Relaxed structures from a DFT study of the gas-phase protolysis Ti(NH2)Br3 + NH3 → Ti(NH2)2Br2 + HBr

They can include metastable forms and fragments. Learned potentials proposed many of the starting structures.

A free molecule (3 Br, 2 H, 1 N and 1 Ti atoms, singlet), relaxed in ωB97X-D3(BJ):
7
pbc="F F F"
Ti 0.455 -0.356 -0.271
Br -0.435 -2.46 -0.718
Br 2.189 -0.6 1.269
Br 1.166 0.742 -2.185
N -0.857 0.677 0.477
H -1.413 0.393 1.275
H -1.105 1.604 0.153

The reactants' complex (3 Br, 5 H, 2 N and 1 Ti atoms, singlet), relaxed in ωB97X-D3(BJ):
11
pbc="F F F"
Ti -0.333 0.193 0.145
Br -1.793 -1.563 -0.485
Br 0.83 -0.245 2.183
Br 0.264 1.63 -1.668
N -1.471 1.435 0.907
H -1.897 2.204 0.405
H -1.708 1.453 1.892
N 1.335 -1.12 -0.74
H 1.157 -1.293 -1.725
H 2.246 -0.68 -0.656
H 1.369 -2.013 -0.256
